Calculated properties

Compound, Case, Functional, Remark, "Et − Ev (+1/0), 4H-SiC [eV]"
carbon dangling bond back-bonded to three silicon atoms near the interface of SiO₂ on the polar basal faces of 4H-SiC (model #2), "1.0 Å from the SiO₂/4H-SiC(000-1) C-face interface (interface 2), on the 4H-SiC side", HSE06, one site in one model; one charge is only metastable; this method failed its lab check, -0.26